| crystal | case | functional | remark | result |
|---|---|---|---|---|
| 3-atom tantalum nucleus on the surface of monolayer WSe2 | unreacted with the surface | DFT-PBEsol | the same calculation in r2SCAN+rVV10 missed its lab check | energy of the heaped or upright form less the flat-lying form 0.98 eV |
| Mo(N(CH3)2)4 adsorbed on Mo(110) precovered with 3.4 N(CH3)2 per nm² | 1.75 nm² cell | rev-vdW-DF2 | this method missed its lab check on clean surfaces; an adsorbed state may be short-lived | change in adsorbate binding energy from the clean surface (positive = weakened, negative = strengthened) 3.14 eV |
| clean Cu(111) | reaction HfCp(NMe2)3 → C11H22HfN3* + H* (by C-H scission; HfCp(NMe2)3 = (cyclopentadienyl)tris(dimethylamido)hafnium) at a full inhibitor layer of butylphosphonic acid (bound by BuPO3H2 → PC4H10O3* + ½ H2; 5.4 per nm²), A = 1.48 nm² per cell | rev-vdW-DF2//r2SCAN+rVV10 | not checked against measurements; a surface atom is drawn up, over an unknown barrier; from a constrained structure, not a true saddle; the inhibitors move aside, over an unknown barrier | transition-state energy relative to the separated reactants 3.41 eV; surface reaction barrier starting from the adsorbed state 3.90 eV; inhibitor-induced shift in transition-state energy (inhibited minus uninhibited surface, each at its best site) 3.75 eV |
| silicon–carbon bond scission by the HF2⁻ ion in water for SiC or SiCO modeled as the cluster Si(OH)3-CH(SiH3)2 | 3 additional explicit water molecules, 1 M etchant, associative mechanism | B3LYP-D4/C-PCM | this method missed its lab check | ΔG(lower → upper point) at T = 25 °C using the barrier-determining pair from ωB97M-V 135.4 kJ/mol |